Calculated properties

Interstitial H in ZnO2 (Pa-3) (in equilibrium with the phases into which the crystal would decompose) was studied in r2SCAN with HSE06 band edges, where its formation energy with Fermi level at valence band top (charge +1) equals 1.27 eV, its formation energy with Fermi level at valence band top (charge 0) equals 1.43 eV and its formation energy with Fermi level at valence band top (charge -1) equals 2.56 eV.
Within r2SCAN+U, a disordered solid solution of V0.5Ti1.5O3 (C2/c, monoclinic) (remark: The cell didn't keep the structure that is given, since the atoms of one kind of site moved 0.10 Å together, so its values are those of a distorted form) is found to have a mixing energy of -18.6 meV/atom, an interaction parameter of -0.248 eV per shared site, a net spin moment of 0.00 μB/atom, a density of 4.53 g/cm³ and a volume above Vegard's law of -0.1 %.
Within DD-RSH-CAM, a nitrogen-for-carbon substitution (N(C)) in Sc4C3 (I-43d, cubic) (remark: further charges may be stable) is found to have a transition level above valence band (+1/0) of 0.86 eV and a transition level below conduction band (+1/0) of 0.00 eV.
Within DFT-r2SCAN, a (1 0 0) slab of Sc3RuC4 (C2/m, monoclinic) (Sc-terminated, with 2 C beneath) is found to have a work function of 2.20 eV.